DFT results

Q: What does DFT (PBE) give for GaScAs$_2$ [P3m1, trigonal] (at 4 gigapascals)?
A: The volume per atom is 24.9 A^3/atom.

Q: What does non-SCC DFTB (tight binding) give for SiO$_2$ [P6$_4$22, hexagonal] (biaxially strained by -2.4% in the (0001) plane)?
A: The strain energy per atom is 6.441 meV atom⁻¹ and the mean in-plane stress σ$_∥$ (positive = tensile) is -3.286 GPa.